Simulation summary

| Formula | Case | Functional | Remark | ⁶⁷Zn C_Q [MHz] |
|---|---|---|---|---|
| a-InGaZnO4 at a low density of 5.24 g/cm³ | Zn atom (bonded to 4 O; 3.36 Å from the defect) at interstitial H (charge -1; as H on metal; nearest metals In at 1.9 Å, In at 2.1 Å, Ga at 3.1 Å, Ga at 3.1 Å and Zn at 3.4 Å) | HSE06 on r2SCAN geometries | such values missed their lab check; a learned potential made the glass; usually not the lowest form at this charge | 25.9 |